{"formula": "Be2Al8SiO16", "sg": "R3m", "xc": "r2SCAN", "bulk modulus [GPa]": 211}
{"formula": "MgZr2N3", "sg": "#12", "xc": "r2SCAN", "contrast of the reflectance between polarisations at 633 nm [points]": 11, "mean ε2 of the transitions between bands from 800 to 2500 nm": 2.0, "mean absorption of a small sphere in water from 700 to 1350 nm [μm² per μm³]": 29.1, "mean absorption of a small sphere in water from 400 to 700 nm [μm² per μm³]": 9.9}
{"formula": "ScAl18N17", "sg": "P3m1", "xc": "r2SCAN", "least plasma energy over polarisations [eV]": 0.00, "ratio of the second-greatest to the greatest of the three principal plasma energies": 1, "share of sunlight that a flat surface absorbs [%]": 72, "transmittance of daylight through a film 200 nm thick [%]": 10, "plasmonic quality −ε1/ε2 at 555 nm": 0.00, "reflectance at 555 nm [%]": 14}
{"formula": "ScAsTe3", "sg": "#12", "case": "temperature: 600, bands: hse06, carriers: holes, doping: 19", "xc": "AMSET without the carriers' screening of phonons (r²SCAN's bands fitted to HSE06's, with spin-orbit coupling)", "mobility of holes at 600 K by AMSET [cm²/(V s)]": 46, "mobility of holes at 600 K by AMSET along the second-best axis [cm²/(V s)]": 51, "share of polar phonons in the pure crystal's scattering of holes at 600 K [%]": 93, "rate at which polar phonons scatter holes in the pure crystal at 600 K [per ps]": 87.5, "mobility with 10¹⁹ holes per cm³ at 600 K by AMSET [cm²/(V s)]": 41, "conductivity with 10¹⁹ holes per cm³ at 600 K by AMSET [S/cm]": 67}